Simulation summary

Compound  Case  Functional  Remark  Band position with Morse anharmonic correction [cm-1]
hydroxylated α-cristobalite SiO2(101) (single silanols, 4.9 OH/nm²)  band of the O-H stretch of hydrogen-bonded OH bonded to Hf and Si (one mode per cell) at the reacting site after the step O-HfCl3* + H2 → O-HfHCl2* + HCl (earlier: HfCl4 binds at O-H and loses Cl as HCl), 1.6 nm² cell  r2SCAN+rVV10  such values missed their lab check in r2SCAN+rVV10; the product may have lower forms; rough for a hydrogen-bonded group  3344
zinc-blende ZnS(110), with one H2S for each top Zn, a third of them split into SH and H  band of the S-H stretch of hydrogen-bonded SH2 bonded to Zn (one mode per cell) at the reacting site after the step S-H* + HfCl4 → S-HfCl3* + HCl, 1.2 nm² cell  r2SCAN+rVV10  the product may have lower forms; rough for a hydrogen-bonded group  2013
β-Si3N4(0001) functionalized with NH2 at 6.0/nm² and NH at 6.0/nm²  band of the antisymmetric N-H stretch of weakly hydrogen-bonded NH2 bonded to Si (one mode per cell) at the reacting site after the step Ru(chd)(CO)3 → Ru(chd)(CO)2* + CO (chd = 1,3-cyclohexadiene), 1.5 nm² cell  r2SCAN+rVV10  such values missed their lab check in r2SCAN+rVV10; the product may have lower forms; rough for a hydrogen-bonded group  3463
hydroxylated α-Al2O3(0001) surface with 15.3 bridging OH groups per nm²  band of the O-H stretch of hydrogen-bonded OH bonded to two Al (the higher in wavenumber of 2 such; one mode per cell) at the reacting site after the step O-SiMe3* + ZnEt2 → O-ZnEt* + SiMe3Et (earlier: SiMe3(NMe2) binds at O-H and loses NMe2 as HNMe2), 1.4 nm² cell  r2SCAN+rVV10  such values missed their lab check in r2SCAN+rVV10; the product may have lower forms; rough for a hydrogen-bonded group  3548
amorphous HfO2 with 6.7 OH per nm²  band of the O-H stretch of hydrogen-bonded OH bonded to two Hf (one mode per cell) at the reacting site after the step O-H* + SiMe3(NMe2) → O-SiMe3* + HNMe2, 1.2 nm² cell  r2SCAN+rVV10  such values missed their lab check in r2SCAN+rVV10; one small patch, and a learned potential made the glass; the product may have lower forms; rough for a hydrogen-bonded group  3221